Simulation summary

According to DFT-PBE, TaCoMo (space group P3m1, no. 156) has a unit-cell edge length a of 4.437 Å, a c-axis lattice parameter of 2.673 Å, a ρ$_{calc}$ of 12.24 g/cc and a mean distance to the closest neighbouring atom of 2.673 Å. At the DFT-r2SCAN level, WReO$_{6}$ (space group Pmma, no. 51) (+3% [100] uniaxial strain) shows an electronic density of states near the Fermi level (within about 0.4 eV) of 0.134 states/eV per atom.